Simulation summary

Compound	Symmetry	Case	Theory	Remark	Result
bare Ir(111)	-	surface Ir atom (bonded to 9 Ir, and to W of the adsorbate; 0.3 Å above the adsorbate-free surface's top heavy atom) beside the adsorbed product of the step WF6 → WF5* + F*, coverage 0.98 per nm²	r2SCAN ΔSCF on r2SCAN+rVV10 geometries	its lab check passed, but had no case like this; the product may have lower forms	core-level Ir 4f7/2 binding energy (from the Fermi level, calibrated to one measured line) 60.68 eV; core-level Ir 4f7/2 binding-energy shift (relative to the substrate's own line) -0.13 eV; initial-state part of the Ir 4f7/2 shift (relative to the substrate's own line) -0.46 eV; final-state (screening) part of the Ir 4f7/2 shift (relative to the substrate's own line) 0.33 eV
SiFI2 adsorbed on CoSi2(110) exposing both Co and Si atoms	-	-	r2SCAN+rVV10//rev-vdW-DF2	the same calculation in rev-vdW-DF2 missed its lab check	formation energy (against HF(g), SiH4(g), HI(g) and H2(g)) -4.48 eV
crystalline silicon (Fd-3m) with 3.9×10²⁰ cm⁻³ of indium impurities occupying 0.781% of the lattice sites	-	periodic dopants in charge state q = 0, undoped lattice parameters from r2SCAN	r²SCAN	not checked against measurements	change from spin-orbit coupling in the Fermi level's depth in the band (undoped host with as many holes in rigid bands) 0.015 eV
hydroxylated monoclinic HfO2(-111) slab carrying 2.3 bridging and 2.3 terminal OH groups per square nanometer	-	band of the bend of OH bonded to two Hf (the higher in wavenumber of 2 such; one mode per cell) at the reacting site after the step O-H* + ZrCl4 → O-ZrCl3* + HCl, computational cell 1.3 nm² in area	rev-vdW-DF2	such values missed their lab check in r2SCAN+rVV10; the product may have lower forms	harmonic wavenumber 1078 cm-1
solid Y2(OtBu)2(C5H5)4	-	molecular crystal, space group P21/c, 2 formula units per primitive cell, hypothetical packing copied from the Er analogue	PBE0-D4//rev-vdW-DF2	the same calculation in rev-vdW-DF2 missed its lab check on differences between like compounds; melting and decomposition are ignored; this method overstates metal-organics' vapor pressures, on average over tenfold; a very soft mode may overstate the entropy and pressure	log10 of the vapor pressure in Pa (25 °C) -7.1; log10 of the vapor pressure in Pa (200 °C) 2.0; log10 of the vapor pressure in Pa (250 °C) 3.6; log10 of the vapor pressure in Pa (300 °C) 4.8; sublimation temperature at a vapor pressure of 1 Torr 476 K
zinc monosulfide	F-43m	Cu_Zn at the perfect screw dislocation, Burgers vector 1/2⟨110⟩, line along ⟨110⟩, core structure: shuffle set, in the middle of a six-membered ring, one defect per 15.2 Å of line	r²SCAN	-	distance from Cu to its nearest atom (at the core, charge -1) 2.19 Å; Löwdin charge of Cu (at the core, charge -1) 0.63 e; distance of its best site from the core's centre (charge -1) 2.6 Å; excess Voronoi volume of its best site in the clean core (charge -1) 0.8 %
gas-phase dissociative electron attachment e⁻ + YCp2(SiH3) → YCp2⁻ + SiH3	-	-	ωB97M-V//ωB97X-D3(BJ)	not checked against measurements; spin-contaminated	thermochemical threshold energy at 0 K 2.61 eV
α-cristobalite SiO2(101) with 4.9 single silanols per nm²	-	etch step (*O)SiCl3 + HF(g) → *OH + SiCl3F(g) (HF breaking the last Si-O back bond; once the site has reacted with 2 HCl), 1.63 nm² cell	rev-vdW-DF2//r2SCAN+rVV10	not checked against measurements	adsorption energy before reaction (negative if bound) -0.65 eV; reaction energy (from the separated reactants to the separated products) -0.04 eV; reaction energy (from the separated reactants to the adsorbed products, before desorption) -0.29 eV; desorption energy of the gaseous product 0.25 eV